Computed values

With r2SCAN meta-GGA, we obtain for Li2CdSnBr6 (space group R3) (+1.5% biaxial strain in the (10-10) plane) an E_strained − E_unstrained of 1.495 meV atom⁻¹ and a ⟨σ_∥⟩ (tension positive) of 0.572 GPa. With MS1, we obtain for ferroelectric LiTaO3 (+1.5% uniaxial strain along [0001]) an E_strained − E_unstrained of 1.569 meV atom⁻¹ and a uniaxial tensile stress (negative in compression) of 3.447 GPa. Calculations on ZrSn2S4Se2 (space group P3m1, No. 156) (+1.5% uniaxial strain along [11-20]) with optB88-vdW yield an E_strained − E_unstrained of 1.720 meV atom⁻¹ and a uniaxial tensile stress (negative in compression) of 1.483 GPa. Calculations on InCdGaF6 (space group P312) (+3.6% biaxial strain in the (0001) plane, other dimensions held) with r2SCAN meta-GGA yield an E_strained − E_unstrained of 16.89 meV atom⁻¹ and a ⟨σ_∥⟩ (tension positive) of 4.138 GPa. Calculations on KNa2Au3SbP (space group R3m) (+1.6% biaxial strain in the (0001) plane, other dimensions held) with r2SCAN meta-GGA yield an E_strained − E_unstrained of 2.617 meV atom⁻¹ and a ⟨σ_∥⟩ (tension positive) of 0.995 GPa. Calculations on NbCo2Zn (space group Fm-3m) (+2.4% biaxial strain in the (001) plane, other dimensions held) with DFT-LDA (remark: doubtful) yield an E_strained − E_unstrained of 18.52 meV atom⁻¹ and a ⟨σ_∥⟩ (tension positive) of 9.886 GPa. With DFT (PBEsol), we obtain for PNO (space group I2_12_12_1, No. 24) (+2% biaxial strain in the (010) plane) an E_strained − E_unstrained of 4.783 meV atom⁻¹ and a ⟨σ_∥⟩ (tension positive) of 3.374 GPa. With r2SCAN meta-GGA, we obtain for RbKZnSn (space group P21/m) (+2.4% biaxial strain in the (001) plane) an E_strained − E_unstrained of 1.728 meV atom⁻¹ and a ⟨σ_∥⟩ (tension positive) of 0.305 GPa.